First-principles data

Calculations on NiCp2 adsorbed on bare Ru(0001) (coverage 0.99 per nm², intact) with r²SCAN+rVV10 (remark: partly dissociated, with a bond stretched by over 18%) yield a closest bonding distance of adsorbate Ni to surface Ru of 2.35 Å, a closest bonding distance of adsorbate C to surface Ru of 2.19 Å, a closest bonding distance of adsorbate H to surface Ru of 1.92 Å, a largest change in nickel-carbon bond length on adsorption of 1.492 Å, a largest change in carbon-hydrogen bond length on adsorption of 0.064 Å and a largest change in carbon-carbon bond length on adsorption of 0.048 Å.